First-principles data

At the HSE06 level, 1T-tantalum ditelluride in P-3m1, trigonal shows a DOS near EF (about ±0.2 eV) of 0.473 states/eV per atom and a Fermi velocity averaged over the Fermi surface of 6.395 10⁵ m/s.
At the r²SCAN level, HfGe2 (hafnium digermanide) in I4/mmm, tetragonal shows a DOS near EF (about ±0.2 eV) of 0.687 states/eV per atom, a Fermi velocity averaged over the Fermi surface of 5.535 10⁵ m/s and a total energy with respect to the Cmcm structure of 264.9 meV per atom.
According to r²SCAN+SOC, Cu5Al2 intermetallic in I4/mmm, tetragonal (at a pressure of 2.5 GPa) has a DOS near EF (about ±0.2 eV) of 0.245 states/eV per atom.
According to PBEsol, Ni2Cu5 intermetallic in R-3m, rhombohedral has a DOS near EF (about ±0.2 eV) of 0.760 states/eV per atom, a spin polarisation near the Fermi level of -48.39 % and a maximum local spin moment of 0.420 Bohr magnetons.